Computed values

formula, space group, system, functional, remark, result
monoclinic ZrO2, P21/c, "Ge on Zr's site next to Si on Zr's site, charge -1, spin 1/2, about C1 symmetry, nucleus: O with 1 Ge at 1.87 Å and 2 Zr at 2.09 to 2.13 Å, 1.87 Å from the atom with the most spin", r²SCAN on HSE06 geometries, this charge is never the stable one; in a test radical the isotropic part was over 25% off the all-electron value, ¹⁷O A_iso -19.3 MHz; anisotropic ¹⁷O hyperfine coupling constant b (A∥ = a + 2b) -9.62 MHz
As2Se3 in the amorphous state, -, "one N2 molecule, min.-energy site, 1 cell, d(center–nearest atom) = 3.27 Å in pristine glass, min. contact d(N···Se) = 3.38 Å", rev-vdW-DF2 on r²SCAN+rVV10 geometries, not checked against measurements; a learned potential made the glass, E(host + dissolved gas) − E(host) − E(free gas) -0.17 eV
an extra Co atom in amorphous Ta2O5, -, mean over cells' lowest sites, r²SCAN+rVV10 on r²SCAN geometries, not checked against measurements; a learned potential made the glass; charge or spin leaves the guest in some cells; an electronic state is unsure, ε(+1/0) − E_v 3.51 eV
a 3-layer stack of α-In2Se3 (fourfold side down) in AbBcA CaAbC BcCaB stacking, -, "sites lettered from the bottom, anions in capitals", optB86b-vdW, not checked against measurements, a (constrained to the monolayer lattice constant a_ML) 4.047 angstrom
ordered GeSe0.25S0.75, "P-1, No. 2", "Pt on the Ge site (Pt_Ge), ordered alloy, Wyckoff 2i, coordinated by 2 S and 1 Se at an average distance of 2.48 Å, most favourable growth limit, chemical potentials relative to the elemental phases of -1.48 eV (Pt) and 0 eV (Ge)", r²SCAN+rVV10 with HSE06 band edges, not checked against measurements, "formation energy (charge +1, Fermi level at VBM) 2.11 eV; formation energy (charge 0, Fermi level at VBM) 2.27 eV; formation energy (charge -1, Fermi level at VBM) 3.02 eV; formation energy (charge -2, Fermi level at VBM) 3.76 eV; formation energy (charge -4, Fermi level at VBM) 6.97 eV; ΔH_f (E_F = E_VBM + E_g/2) 2.14 eV"
amorphous oxide of Ga and Zn in the atomic ratio 2:1, -, "O atom (bonded to 3 Ga at 1.81 to 2.13 Å), non-defective cell, melt-quench realization 7", LAK on r²SCAN geometries, "such values missed their lab check; a learned potential made the glass; the sign means little, as η is near 1", nuclear quadrupole coupling constant C_Q of ¹⁷O -3.72 MHz
the gas-phase oxidative addition Rh(hfac)(CO)2 + CH3CH2I → Rh(C2H5)(hfac)I(CO)2, -, hfac: hexafluoroacetylacetonate, transition-state theory with Eckart tunneling on PBE0-D3(BJ)//ωB97X-D3(BJ), the same calculation in ωB97M-V missed its lab check on rates; may be far slower at low pressure; backside and radical paths weren't searched, decadic logarithm of the reaction rate constant in cm³ per molecule per second at 100 °C in the high-pressure limit -33.3; decadic logarithm of the reaction rate constant in cm³ per molecule per second at 200 °C in the high-pressure limit -29.5; decadic logarithm of the reaction rate constant in cm³ per molecule per second at 300 °C in the high-pressure limit -27.0; decadic logarithm of the reaction rate constant in cm³ per molecule per second at 400 °C in the high-pressure limit -25.2
reaction Ir(CH2CHCHCH2)(Cp)* + O* → Ir(Cp)* + CH2CHCHCH2O* on Ir(211) precovered with 7.7 O per nm², -, simulation cell of 1.82 nm² in the surface plane, harmonic transition-state theory on optB88-vdW//rev-vdW-DF2, "the same calculation in rev-vdW-DF2 missed its lab check on clean surfaces' barriers; the barrier may be too high, as the path starts above the reactants' lowest state; the barrier may be too low, as DFT didn't follow the whole path; DFT didn't follow the whole path; may be too fast, as any rise to the separated fragments isn't counted", "lg(k_f/s⁻¹) at 200 °C, site-normalised, unit coverages -4.6; lg(k_f/s⁻¹) at 300 °C, site-normalised, unit coverages -1.3; lg(k_f/s⁻¹) at 400 °C, site-normalised, unit coverages 1.0"
free-standing (111) slab of polar orthorhombic (Pca21) HfO2 with 6 cation layers, -, "P along c, +P face capped with 1 OH⁻ and −P face with 1 H⁺, 2 Gd substituting Hf plus 1 O vacancy per 45 Å² cell, dopants in the top cation layer of the +P face", r²SCAN+rVV10, not checked against measurements; includes a lasting rearrangement of the host; sensitive to the arrangement of H; the k-mesh can miss a band edge; 4f levels left out, ionisation energy of the positively polarised face 5.95 eV; ionization energy (IE) at the face with negative polarization charge 6.30 eV; E_vac − E_CBM at the positive polar face 1.20 eV; electron affinity of the negative polar surface 1.56 eV; calculated band gap (counting any surface states) 4.74 eV
(10-14) facet of MnCl2, -, "reaction Mn* + Cl* + H2O(g) → Mn(OH)* + HCl(g) at a top Mn atom (originally bonded to 5 Cl), lateral cell area of 1.58 nm²", r²SCAN+rVV10, not checked against measurements, energy of reaction for ligand uptake 0.34 eV
amorphous oxide of Ga and Zn in the atomic ratio 5:1, -, "O atom (neighbours Ga at 1.78 Å (which has 4 O), Zn at 1.95 Å (5 O), Zn at 1.97 Å (4 O); 3.54 Å from the defect) at an O vacancy (charge 0; the missing O was bonded to 3 Ga and 1 Zn; nearest metals Ga at 1.6 Å, Ga at 1.8 Å, Ga at 2.1 Å, Zn at 2.7 Å and Ga at 3.5 Å), 1 eV broadening, energies calibrated against the measured ZnO peak", r²SCAN with half a core hole, such values missed their lab check; a learned potential made the glass, photon energy at which the O K-edge absorption cross section first reaches 0.25 Mb 532.22 eV; normalized first moment of the O K-edge XAS spectrum over 528–548 eV 539.19 eV; photon energy of the 1st of 2 absorption maxima at the oxygen K edge 534.8 eV; energy of the 2nd of 2 peaks in the O K-edge XANES 540.4 eV
reaction Rh(MeCp)(chd)* → Rh(chd)* + (MeCp)* on Rh(211) precovered with 11.2 H per nm², -, "1.78 nm² cell, chd: 1,3-cyclohexadiene", optB88-vdW//rev-vdW-DF2, the same calculation in rev-vdW-DF2 missed its lab check on clean surfaces' barriers, transition-state energy relative to the gas-phase reactant -2.07 eV
surface-bound HI on aluminum-terminated NiAl(100), -, -, rev-vdW-DF2, "this method missed its lab check on binding energies; some starts fell apart, so it may be short-lived", "adsorption Gibbs free energy ΔG_ads(T, p) at T = 200 °C and p = 10 Pa, harmonic approximation 0.70 eV; adsorption Gibbs free energy ΔG_ads(T, p) at T = 300 °C and p = 10 Pa, harmonic approximation 0.90 eV; adsorption Gibbs free energy ΔG_ads(T, p) at T = 400 °C and p = 10 Pa, harmonic approximation 1.10 eV"
ScAl, "Pm-3m, No. 221", Cl at a vacancy of Al near Al on Sc's site, DFT-r2SCAN, not checked against measurements; may depend on the cell's size, formation energy relative to that of Cl on Sc's site -0.22 eV
anatase TiO2, -, "diffusion of interstitial N, path: the lowest for long-range travel within one plane, charge -1", DFT-PBEsol, not checked against measurements, "activation energy for migration 1.90 eV; volume of migration, defined as +∂E_m/∂p -0.7 Å3; rate of change of the diffusion barrier with equibiaxial tensile strain in the (001) plane 27 meV/%; minimum strain derivative of the migration barrier over orientations, uniaxial stress along [100] (tensile strain positive) -16 meV/%; maximum strain derivative of the migration barrier over orientations, uniaxial stress along [100] (tensile strain positive) 39 meV/%"
SiI3CH3 + HI → SiI4 + CH4 (gas-phase protonolysis), -, -, ωB97X-D3(BJ), -, interatomic distance R(Si-I) of the newly created bond in the first product 2.40 angstrom; Mayer bond order of the first product's new silicon–iodine bond 1.23; Si Hirshfeld charge (first product) 0.15 e; newly formed H–C bond distance in product 2 1.10 angstrom; Mayer bond index for the H-C bond formed in the second product 1.00